When an O atom (bonded to 2 In and 1 Ga; 2.64 Å from the defect) at interstitial H (charge -1; as H on metal; nearest metals Zn at 1.7 Å, In at 2.1 Å, Zn at 2.9 Å, In at 2.9 Å and Ga at 3.3 Å) in reduced-density amorphous InGaZnO₄ (ρ = 4.75 g cm⁻³) is calculated with DFT-r2SCAN (remark: not checked against measurements; a learned potential made the glass; usually not the lowest form at this charge; without the cell's charged background, about 0.2 eV higher per unit of positive charge; with the core hole its sign may differ), the initial-state O 1s binding-energy shift (relative to its element's mean in the defect-free film) is 0.12 eV and the initial-state O 1s binding-energy shift (relative to the same atom without the defect) is -0.32 eV.